Computed values

| Compound | Symmetry | Theory | Remark | ΔH_f [eV atom⁻¹] | observed |
|---|---|---|---|---|---|
| K2MoCl3Br3 | R3m | PET-OMat-S (machine-learned potential) | - | -1.41 | - |
| Cu4Cl3Br | P4/mmm | PW91 | doubtful: it includes the strain energy of another functional's geometry | -0.15 | - |
| CdHgZnTe3 | P3m1 | PBEsol | - | -0.29 | - |
| B2NP | P3m1 | rVV10 | - | -0.27 | - |
| ScTaO4 (scandium tantalate) | C2/c | PBE | - | -3.19 | - |
| Co6SnGeSi | P-6 | MACE-MPA-0 (machine-learned potential) | - | -0.07 | - |
| Ti6GaAs | P-6m2 | SevenNet-l3i5 (machine-learned potential) | - | -0.47 | - |
| zinc blende gallium bismuthide | F-43m | PBE+D3(BJ) | - | 0.06 | - |
| HfNbO4 | C2/m | PBE | - | -2.96 | - |
| Au2Zn | Fd-3m | PET-MAD-S 1.6 (machine-learned potential) | - | 0.13 | - |
| AlB2-type ScB2 | P6/mmm | LDA | - | -0.93 | formation enthalpy = -63.3 kcal/mol (298 K) |
| SiC (silicon carbide) | R-3m | r2SCAN+rVV10 | doubtful: it includes the strain energy of another functional's geometry | 0.51 | SiC (phase not stated): formation enthalpy = -65.3 kJ/mol (298 K, marked uncertain) |
| Cd4S2SeTe | Cm | SevenNet-0 (machine-learned potential) | - | -0.58 | - |
| CdTe (cadmium telluride) | P63/mmc | RPBE | - | -0.27 | CdTe (ZnS type, F-43m): formation enthalpy = -24.33 kcal/mol (298 K) |
| YAuH2O4 | Pm | PBE | - | -1.38 | - |
| FeCoB | Cm | PBEsol | - | -0.35 | - |
| TaNb6N7 | R-3 | optB88-vdW | doubtful: it includes the strain energy of another functional's geometry | -1.35 | - |
| NaLiBa2As2 | P-62m | PBEsol | doubtful: it includes the strain energy of another functional's geometry | -0.90 | - |
| Li4SnS3O | Cmc21 | RPBE | doubtful: it includes the strain energy of another functional's geometry | -1.17 | - |
| TaW2Mo | F-43m | PET-OMat-S (machine-learned potential) | - | -0.11 | - |
| Ni2AuAgF7 | Imma | PBE+U | - | -1.75 | - |
| Zr2Al | I4/mcm | PBEsol | - | -0.32 | - |
| Hg2SeTe | P3m1 | LDA | - | -0.17 | - |
| PtCoNi2Si4 | Pm | PET-OMat-S (machine-learned potential) | - | -0.54 | - |